First-principles data

Within PET-OMat-S (machine-learned potential), CsPCl₆ in F-43m (remark: without LO-TO splitting) is found to have a highest-frequency Γ mode without LO–TO splitting of 417 1/cm.
Within MACE-MPA-0 (machine-learned potential), In₄BNP₄ in R3m (remark: without LO-TO splitting) is found to have a highest-frequency Γ mode without LO–TO splitting of 569 1/cm.